DFT results

Crystal & Symmetry & Case & Method & Remark & Result \\
\hline
gaseous SbCl2I & - & name: dichloroiodoantimony & binary-encounter-Bethe (BEB) theory on Hartree-Fock orbitals with an ωB97M-V threshold & not checked against measurements & total electron-impact ionization cross section Q_ion(70 eV) 15.1 Å²; total electron-impact ionization cross section Q_ion(100 eV) 14.1 Å²; total electron-impact ionization cross section Q_ion(200 eV) 10.5 Å²; total electron-impact ionization cross section Q_ion(500 eV) 5.82 Å²; total electron-impact ionization cross section Q_ion(1000 eV) 3.45 Å² \\
rocksalt MgO/CaO (001) superlattice & - & 3 and 1 cation planes in turn, stress-free, space group P4/mmm, pseudocubic axes a ≤ b, single domain at 0 K and fixed strain & DFT (LDA) & not checked against measurements; r2SCAN+rVV10 misses the rise in permittivity seen in real (Be,Mg)O films & average static permittivity ⟨εs⟩ 15.3; zero-frequency relative permittivity along the layer normal 13.7; static dielectric constant along a 16.1; static permittivity εb 16.1; c-axis static dielectric constant 13.7 \\
gaseous GaH3(NHMe2) & - & name: (dimethylamine)trihydridogallium & ωB97M-V without VV10//ωB97X-D3(BJ) & not checked against measurements & static electronic polarizability (αxx + αyy + αzz)/3 10.5 Å^3 \\
Be₂Hf & P6/mmm & - & DFT-r2SCAN & not checked against measurements; the lattice has imaginary phonons at 295 K in one or more functionals & ρ₀λ product along a (constant mean free path approximation) 10.5 ×10⁻¹⁶ Ω m²; product of bulk resistivity and electron mean free path for current along c, with constant mean free path 7.03 ×10⁻¹⁶ Ω m²; directionally averaged resistivity–mean free path product, constant-λ approximation 9.03 ×10⁻¹⁶ Ω m² \\
thermal ALD of Al3Sc on Al/Sc-terminated Al3Sc(111) from ScCp2Cl, then Al(C2H5)3 & - & doses: 10 Pa for 2 s then 100 Pa for 10 s, with 5 s purges & a mean-field microkinetic model on optB88-vdW//rev-vdW-DF2 (worse than guessing on published processes) & this model missed its lab check; the model has no sink for the precursor's carbon, so any that stays limits growth; no growth of Al3Sc, with solid C favoured; that may be false, as this functional puts deposition too far uphill; the co-reactant alone keeps depositing its own metal & net growth per cycle (GPC) of Al at 400 °C 0.00 atoms/nm²; net growth per cycle (GPC) of Sc at 400 °C 0.00 atoms/nm² \\
H interstitial near the interface of SiO₂ and Si₀.₇₅Ge₀.₂₅(110) strained to Si & - & 0.1 Å into the Si0.75Ge0.25 from interface 2, bonded to 1 O at charge +1, bonded to 1 Si at charge -1 & TASK & one site in one model; a metastable level in HSE06; the same calculation in HSE06 missed its lab check & 0/-1 trap level above the Si₀.₇₅Ge₀.₂₅ valence band edge 0.12 eV \\
amorphous 4:2:3 indium-gallium-zinc oxide & - & In atom (bonded to 5 O at 2.04 to 2.23 Å), defect-free, quenched sample 5 & HSE06 on r2SCAN geometries & such values missed their lab check, which had only other elements; a learned potential made the glass & ¹¹⁵In C_Q 182 MHz \\
neutral Mn atom interacting with a neutral In atom in vacuum & - & lowest electronic state found, head-on collision, by centre-of-mass energy & scalar-relativistic CCSD(T) & not checked against measurements & classical turning point at 3000 eV 0.432 Å \\